DFT results

- Al2VCr2N5 (R3m), on the lattice of Hf2VCr2N5: DFT-PBEsol (remark: doubtful) N(E) within ~0.2 eV of EF 0.227 states/eV per atom, spin polarisation in the vicinity of the Fermi level -66.76 %, maximum spin magnetic moment on a single atom 2.825 μB
- TiAl3-type Pd₃In (I4/mmm): DFT-PBEsol N(E) within ~0.2 eV of EF 0.439 states/eV per atom, mean Fermi velocity ⟨vF⟩ 5.954 10⁵ m/s
- HfFe₂Pd₉ (P4/mmm), +2% equibiaxial strain in (110), other strain components zero: DFT-HSE06 computed E_gap 0.00 eV
- Ba₂Zn₇In (P4̄m2): PET-OMat-S (machine-learned potential) (remark: doubtful: it relaxed to a cell whose proportions differ from the given one's by over 8%) elastic constant C44 21.30 GPa, νH 0.339, longitudinal wave velocity of the polycrystalline aggregate 3.097 km s⁻¹, isotropic aggregate VS 1.529 km s⁻¹, Debye temperature from elastic constants 177.9 K
- LaFeC₂ (Cc): HISS maximum spin magnetic moment on a single atom 1.988 μB
- Ag₃CuBr₈ (R3̄m), at 2 GPa: GFN1-xTB (tight binding) N(E) within ~0.4 eV of EF 0.715 states/eV per atom
- MoP2 (Cmc21): vdW-DF-cx N(E) within ~0.2 eV of EF 0.167 states/eV per atom, E − E(C2/m) -20.29 meV atom⁻¹
- Hf4Ru5Li (P4/mmm), on the lattice of Hf4Ru5Zn: MACE-MPA-0 (machine-learned potential) modulus of rigidity (Hill average) 78.61 GPa, polycrystalline Young's modulus (Hill) 200.8 GPa, elastic constant C11 305.4 GPa, elastic constant C12 91.53 GPa, elastic constant C13 70.41 GPa, elastic constant C33 278.0 GPa
- AgC2N3 (Cmcm), +2% uniaxial strain along [001]: vdW-DF-cx computed E_gap 2.82 eV
- Ti₃Al₄ (I4/mmm): AM05 average volume per atom 15.9 Å^3/atom
- Pb₃Zn₂Te₅ (R3̄m), same cell size and shape as Pb₃Cd₂Te₅: DFT-PBEsol N(E) within ~0.2 eV of EF 0.082 states/eV per atom
- NaLiGeTeO₆ (R3): PBE0 computed E_gap 5.94 eV
- Li₃AcAs₂ (P3̄m1): r2SCAN+SOC directionally averaged hole effective mass (harmonic mean) 0.335 mₑ
- LaTi₂BiO₆ (I4mm): DFT-r2SCAN spin polarisation in the vicinity of the Fermi level 57.34 %, maximum spin magnetic moment on a single atom 0.493 μB
- GeSi₃C₃ (R3m), at 2.5 GPa: SevenNet-0 (machine-learned potential) average volume per atom 11.4 Å^3/atom
- CaWAs₃ (C2/m): PET-OMAD-S (machine-learned potential) E_f -0.10 eV per atom